r2SCAN+rVV10 predicts that Ge2ZrSnS2Se6 (P1, #1) (remark: doubtful: the cell and its end members may not have kept one structure) has an enthalpy of mixing ΔH_mix from the Cm end members GeSnSSe3 and GeZrSSe3 of 12.22 meV per atom.